DFT results

- ZrTi4 in I4/m, (110) surface, 13.9 Å film: HSE06 (remark: doubtful: it includes the strain energy of another functional's geometry) γ_surf 1.98 J m⁻²